amorphous Ga-Zn mixed oxide with a molar Ga-to-Zn ratio of 1:1, O atom (of a hydroxyl; neighbours Ga at 1.83 Å (which has 4 O), Zn at 2.03 Å (4 O); H at 0.997 Å; 1.0 Å from the defect) at interstitial H (charge -1; as a hydroxyl; nearest metals Zn at 2.3 Å, Ga at 2.3 Å, Ga at 2.5 Å, Ga at 3.2 Å and Zn at 3.3 Å) by r²SCAN (remark: not checked against measurements; a learned potential made the glass; it may ionize in a larger cell; metals trap two of the electrons, and in HSE06 such forms are almost never as stable as charge +1; includes a lasting rearrangement of the glass; without the cell's charged background, about 0.2 eV higher per unit of positive charge; with the core hole its sign may differ) -> initial-state O 1s core-level shift (CLS) from the mean O binding energy in the defect-free film -0.01 eV, initial-state O 1s core-level shift (CLS) from the same atom's binding energy in the pristine structure 0.35 eV
the reaction SiBr3CH3* → SiBr3* + CH3* on Si-terminated hexagonal MoSi2(10-11) by r²SCAN+rVV10//rev-vdW-DF2 (remark: the same calculation in rev-vdW-DF2 missed its lab check) -> activation barrier relative to the adsorbed reactant 1.93 eV, apparent activation barrier, referenced to the gas-phase reactant 1.36 eV
gas-phase dissociation SbH2(NHMe) → SbH(NHMe) + H by B2GP-PLYP-D3(BJ)//ωB97X-D3(BJ) (remark: not checked against measurements) -> bond cleavage energy at 0 K 2.61 eV
WCl6⁻ (aq), octahedral, doublet by ωB97M-V/SMD//B3LYP-D4 with 12 explicit outer waters -> combined IAO charge of all outer-sphere H2O molecules -0.08 e
amorphous InGaZnO_x (In/Ga/Zn molar ratio 3/1/2), Ga atom (bonded to 4 O; 2.35 Å from the defect) at interstitial H (charge -1; as a hydroxyl; nearest metals Ga at 2.4 Å, In at 2.6 Å, In at 2.7 Å, Zn at 3.3 Å and In at 3.6 Å) by r²SCAN (remark: not checked against measurements; a learned potential made the glass; it may ionize in a larger cell; metals trap two of the electrons, and in HSE06 such forms are almost never as stable as charge +1; without the cell's charged background, about 0.2 eV higher per unit of positive charge; with the core hole its sign may differ) -> initial-state Ga 1s core-level shift (CLS) from the mean Ga binding energy in the defect-free film 0.14 eV, initial-state Ga 1s core-level shift (CLS) from the same atom's binding energy in the pristine structure 0.21 eV
aqueous cleavage of the Si-H bond of Si(SiH3)(NH2)(OH)-H (a cluster model of silicon with nitrogen) by HF, 3 further explicit waters, etchant at 1 mol/L, associative path by ωB97M-V/SMD//B3LYP-D4 (remark: this method missed its lab check; probably overstates the barrier, as another protonated group would leave first) -> ΔE‡_elec(gas) contribution to ΔG‡ (25 °C) 117.9 kJ/mol, implicit-solvent correction to the activation free energy at 25 °C -13.6 kJ/mol, vibrational zero-point term in the activation Gibbs energy at T = 25 °C -13.7 kJ/mol, thermal enthalpy term ΔH‡_therm of the Gibbs energy of activation at 25 °C -4.9 kJ/mol, ΔG‡ − ΔH‡ at 25 °C (entropic term, −TΔS‡) 11.9 kJ/mol
free-standing HfO2 slab (parent phase: monoclinic P21/c, orientation: (-101), cation layers: 10), bare by LDA on r²SCAN+rVV10 geometries (remark: not checked against measurements) -> specific surface energy (mean of both faces) 1.71 J m-2, energy difference E − Em (m: bulk monoclinic P21/c phase) 370.9 meV per cation, absolute vacuum-level difference between the two surfaces 0.01 eV
titanium carbide [Fm-3m], neutral missing C atom (VC), rich limits set by the pure elements or spontaneous vacancies, ignoring other compounds by r²SCAN (remark: not checked against measurements) -> formation energy under Ti-rich conditions 0.00 eV, formation energy under C-rich conditions 0.80 eV
zinc-blende gallium arsenide [F-43m], N at the As position adjacent to a missing As atom (NAs–VAs), charge -1 by r²SCAN -> Bader atomic charge at a single As site (distance to defect centre: 4.4 Å) -0.68 e, Bader atomic charge at a single As site (distance to defect centre: 4.5 Å) -0.67 e, Bader atomic charge at a single As site (distance to defect centre: 4.9 Å) -0.65 e, average net Bader charge of 2 arsenic atoms at a distance of 5.1 Å from the defect centre -0.67 e, Bader atomic charge at a single As site (distance to defect centre: 5.3 Å) -0.67 e, Bader atomic charge at a single As site (distance to defect centre: 5.9 Å) -0.68 e
diamond-cubic germanium [Fd-3m], C substitutional adjacent to a Sn substitutional (CGe–SnGe), at the measured lattice, charge 0, atom: Sn with 1 C at 2.27 Å and 3 Ge at 2.62 Å, part of the defect by HSE06 ΔSCF on r²SCAN geometries (remark: such values missed their lab check, which had only other elements; one k-point can split like atoms by about 0.3 eV) -> Sn 3d binding energy minus that of tin substituting for germanium in charge state 0 0.31 eV
amorphous SiO2 surface with 4.1 OH nm⁻², etch step (*O)3Si(OH) + HF(g) → (*O)3SiF + H2O(g) (HF replacing OH), at a site where one Si atom starts bonded to O at 1.60, O at 1.63, O at 1.64, O at 1.64 Å, 1.45 nm² cell by transition-state theory on ωB97M-V//r²SCAN+rVV10 (remark: r2SCAN+rVV10 missed its lab check on barriers; one patch of a glass that a learned potential made; one site of one small amorphous model; the surface is metastable, as it has a lower form) -> log10 of the rate in s⁻¹ at which a free site reacts over the barrier with the gas at 1 Torr, 25 °C -10.9, log10 of the rate in s⁻¹ at which a free site reacts over the barrier with the gas at 1 Torr, 250 °C -5.2, log10 of the rate in s⁻¹ at which a free site reacts over the barrier with the gas at 1 Torr, 600 °C -2.1, log10 of the rate coefficient in s⁻¹ for crossing the activation barrier from the adsorbed state, 25 °C -8.2, log10 of the rate coefficient in s⁻¹ for crossing the activation barrier from the adsorbed state, 250 °C 0.6, log10 of the rate coefficient in s⁻¹ for crossing the activation barrier from the adsorbed state, 600 °C 5.3
zinc-blende indium arsenide, Sc at the In position (ScIn), neutral, 1e20 defects/cm³, 300 K, relaxation-time approximation by r²SCAN + T-matrix and Boltzmann transport (remark: this method missed its lab check; the host's gap nearly or wholly closes in this functional) -> frequency below which phonons contribute 50% of κL 0.97 THz, phonon mean free path ℓ at which the normalised accumulated κ is 50% 320 nm
gas-phase dissociative electron attachment e⁻ + RuCp2 → RuCp + Cp⁻ by PBE0-D3(BJ)//ωB97X-D3(BJ) (remark: not checked against measurements) -> reaction threshold energy from thermochemistry at 0 K 4.12 eV
wurtzite-phase AlN in which 12.5% of the cations are replaced by magnesium and 12.5% by zirconium, with the substituents filling entire cation columns along the polar axis, stress-free, Al36Mg6Zr6N48 cell, single domain by r²SCAN+rVV10 (remark: this method missed its lab check) -> piezoelectric coefficient d33 9.9 pm/V, piezoelectric coefficient d31 -3.9 pm/V, piezoelectric coefficient d15 -2.8 pm/V, d33,f with in-plane substrate clamping, along c 6.83 pm/V
gaseous TiO(OH)⁺, singlet, cation of: hydroxooxotitanium by ωB97X-D3(BJ) -> shortest centre–ligand Ti–O bond distance 1.553 angstrom, longest Ti–O distance from the central atom to a ligand 1.742 angstrom, angle between two Ti–O bonds 110 °
otherwise bare Si(001)-(2×1), reaction H* + H* → H2(g) (recombinative desorption) at neighbouring atoms of two dimers in one row (Si-H and Si-H), 2.36 nm² cell by RPBE//r²SCAN+rVV10 (remark: not checked against measurements; a bare dimer is flat rather than buckled in some state; the reference surface relaxed to a lower form) -> energy change of reaction, final state = separated products 1.38 eV, ΔE_rxn (adsorbed products, before desorption) 1.91 eV